Computed values

orthorhombic Zr4RuCu (Cmmm), recoil-free γ-ray resonance absorption by ruthenium-99; DFT (r2SCAN); Ru isomer shift relative to Ru metal: 0.19 mm/s; Ru Mössbauer quadrupole coupling constant e²qQ: -0.25 mm/s; electric field gradient V_zz at Ru: -3.20 ×10²¹ V/m²; EFG asymmetry parameter η at the Ru site: 0.13
tetragonal Ba2RuCuN (P4/mmm), recoil-free γ-ray resonance absorption by ruthenium-99; r2SCAN+rVV10; Ru isomer shift relative to Ru metal: 0.10 mm/s; Ru Mössbauer quadrupole coupling constant e²qQ: -1.84 mm/s; electric field gradient V_zz at Ru: -23.8 ×10²¹ V/m²; EFG asymmetry parameter η at the Ru site: 0.00
tetragonal LiRuSn4 (I4/mcm), recoil-free γ-ray resonance absorption by ruthenium-99; DFT (r2SCAN); Ru isomer shift relative to Ru metal: -0.60 mm/s; Ru Mössbauer quadrupole coupling constant e²qQ: 0.14 mm/s; electric field gradient V_zz at Ru: 1.81 ×10²¹ V/m²; EFG asymmetry parameter η at the Ru site: 0.00
tetragonal NbMoRu (P4/nmm), recoil-free γ-ray resonance absorption by ruthenium-99; DFT (r2SCAN); Ru isomer shift relative to Ru metal: -0.11 mm/s; Ru Mössbauer quadrupole coupling constant e²qQ: -0.09 mm/s; electric field gradient V_zz at Ru: -1.14 ×10²¹ V/m²; EFG asymmetry parameter η at the Ru site: 0.00
orthorhombic W2RuB2 (Immm), recoil-free γ-ray resonance absorption by ruthenium-99; DFT (r2SCAN); Ru isomer shift relative to Ru metal: -0.10 mm/s; Ru Mössbauer quadrupole coupling constant e²qQ: 0.45 mm/s; electric field gradient V_zz at Ru: 5.76 ×10²¹ V/m²; EFG asymmetry parameter η at the Ru site: 0.22
tetragonal Mn2RuIr9 (P4/mmm), recoil-free γ-ray resonance absorption by ruthenium-99; DFT (r2SCAN); Ru isomer shift relative to Ru metal: -0.17 mm/s; Ru Mössbauer quadrupole coupling constant e²qQ: -0.02 mm/s
orthorhombic FeRuP (Pnma), recoil-free γ-ray resonance absorption by ruthenium-99; DFT (r2SCAN); Ru isomer shift relative to Ru metal: -0.61 mm/s; Ru Mössbauer quadrupole coupling constant e²qQ: -0.34 mm/s; electric field gradient V_zz at Ru: -4.42 ×10²¹ V/m²; EFG asymmetry parameter η at the Ru site: 0.86
monoclinic Y4RuCu (C2/c), recoil-free γ-ray resonance absorption by ruthenium-99; DFT (r2SCAN); Ru isomer shift relative to Ru metal: 0.20 mm/s; Ru Mössbauer quadrupole coupling constant e²qQ: 1.02 mm/s; electric field gradient V_zz at Ru: 13.2 ×10²¹ V/m²; EFG asymmetry parameter η at the Ru site: 0.66
orthorhombic NdRu2B2 (Fddd), recoil-free γ-ray resonance absorption by ruthenium-99; DFT (r2SCAN); Ru isomer shift relative to Ru metal: 0.00 mm/s; Ru Mössbauer quadrupole coupling constant e²qQ: 0.93 mm/s; electric field gradient V_zz at Ru: 12.0 ×10²¹ V/m²; EFG asymmetry parameter η at the Ru site: 0.58
orthorhombic RuSeS (Pmn2_1), recoil-free γ-ray resonance absorption by ruthenium-99; DFT (r2SCAN); Ru isomer shift relative to Ru metal: -0.48 mm/s; Ru Mössbauer quadrupole coupling constant e²qQ: 0.36 mm/s; electric field gradient V_zz at Ru: 4.71 ×10²¹ V/m²; EFG asymmetry parameter η at the Ru site: 0.90
cubic Ti2RuIr (Fm-3m), recoil-free γ-ray resonance absorption by ruthenium-99; DFT (r2SCAN); Ru isomer shift relative to Ru metal: -0.10 mm/s; Ru Mössbauer quadrupole coupling constant e²qQ: 0.00 mm/s
tetragonal MgRuIn4 (I4/mcm), recoil-free γ-ray resonance absorption by ruthenium-99; DFT (r2SCAN); Ru isomer shift relative to Ru metal: -0.58 mm/s; Ru Mössbauer quadrupole coupling constant e²qQ: 0.34 mm/s; electric field gradient V_zz at Ru: 4.33 ×10²¹ V/m²; EFG asymmetry parameter η at the Ru site: 0.00
YRu2IrB (P4/mmm), 99Ru Mössbauer spectrum; DFT (r2SCAN); Ru isomer shift relative to Ru metal: -0.31 mm/s; Ru Mössbauer quadrupole coupling constant e²qQ: -0.67 mm/s; electric field gradient V_zz at Ru: -8.63 ×10²¹ V/m²; EFG asymmetry parameter η at the Ru site: 0.10
tetragonal MnSnRuO6 (P4_2nm), recoil-free γ-ray resonance absorption by ruthenium-99; DFT (r2SCAN); Ru isomer shift relative to Ru metal: -0.21 mm/s; Ru Mössbauer quadrupole coupling constant e²qQ: 1.28 mm/s; electric field gradient V_zz at Ru: 16.5 ×10²¹ V/m²; EFG asymmetry parameter η at the Ru site: 0.02
Tm5Ru2 (C2/c), 99Ru Mössbauer spectrum; DFT (r2SCAN); Ru isomer shift relative to Ru metal: 0.30 mm/s; Ru Mössbauer quadrupole coupling constant e²qQ: 0.37 mm/s; electric field gradient V_zz at Ru: 4.81 ×10²¹ V/m²; EFG asymmetry parameter η at the Ru site: 0.54
tetragonal CaRuIn5 (P4/mmm), recoil-free γ-ray resonance absorption by ruthenium-99; DFT (r2SCAN); Ru isomer shift relative to Ru metal: -0.57 mm/s; Ru Mössbauer quadrupole coupling constant e²qQ: 0.04 mm/s